ZnS (zinc sulfide) [F-43m], intrinsic stacking fault (ISF) on (111), biaxially stretched by 2% in the plane; LDA on r²SCAN geometries (remark: not checked against measurements); planar fault energy 22.8 mJ/m²
(111) intrinsic SF in a zincblende Cd₀.₇₅Mg₀.₂₅Te mixed crystal with randomly distributed alloy atoms, no segregation; HSE06 on r²SCAN geometries (remark: the same calculation in r2SCAN missed its lab check); fault energy per unit area 6.0 mJ/m²
GaAs (gallium arsenide) [P6₃mc], (0001) intrinsic stacking fault with ...ABABCBCB... stacking; LDA on r²SCAN geometries (remark: not checked against measurements); planar fault energy -29.4 mJ/m²
SiC [F-43m], coherent twin boundary on (111), a rotation twin, with 10×10²⁰ free electrons per cm³; r2SCAN (remark: not checked against measurements); planar fault energy 42.2 mJ/m²
AlAs (aluminum arsenide) [F-43m], coherent twin boundary with (111) as the twin plane, rotation-type twin, biaxially compressed by 2% in the fault plane; PBEsol on r²SCAN geometries (remark: not checked against measurements); planar fault energy 2.3 mJ/m²
InAs (indium arsenide) [F-43m], coherent twin boundary with (111) as the twin plane, ortho-twin, ε⊥ = −3%, work term at constant σ⊥ included; LDA on r²SCAN geometries (remark: not checked against measurements); planar fault energy 21.0 mJ/m²
ZnTe (zinc telluride) [F-43m], (110) APB, at an electron carrier density ne of 10×10^20 cm^-3; PBEsol on r²SCAN geometries (remark: not checked against measurements); planar fault energy 721 mJ/m²
GaN (gallium nitride) [P6₃mc], IDB*-type inversion domain boundary on the (10-10) plane, biaxially stretched by 2% in the plane; HSE06 on r²SCAN geometries (remark: not checked against measurements); planar fault energy 222 mJ/m²
Cu [Fm-3m], coherent twin boundary with (111) as the twin plane; r2SCAN (remark: not checked against measurements); planar fault energy 24.3 mJ/m²; unrelaxed fault energy 24.5 mJ/m²
Sc [P6₃/mmc], (0001) intrinsic stacking fault with ...ABABCACA... stacking; PBEsol on r²SCAN geometries (remark: not checked against measurements); planar fault energy 168 mJ/m²
Pd [Fm-3m], 3-layer microtwin on (111), both interfaces combined; PBEsol on r²SCAN geometries (remark: not checked against measurements); planar fault energy 160 mJ/m²
AlN [P63mc], I2 stacking fault on (0001), with 2×10²⁰ free electrons per cm³; PBEsol on r²SCAN geometries (remark: not checked against measurements); planar fault energy 142 mJ/m²